{"compound": "Pt15Zn4Sb", "space_group": "P4/mmm", "method": "DFT (r2SCAN)", "5d-projected local density of states at the Fermi level per eV per platinum atom": 0.83, "3d-projected local density of states at the Fermi level per eV per zinc atom": 0.017, "5s-projected local density of states at the Fermi level per eV per antimony atom": 0.027, "5p-projected local density of states at the Fermi level per eV per antimony atom": 0.14}
{"compound": "monoclinic La3Sc2Se7", "space_group": "C2/m, No. 12", "method": "r²SCAN+rVV10", "ε2^inter(3 eV)": 5.6, "ε2^inter(5 eV)": 9.1}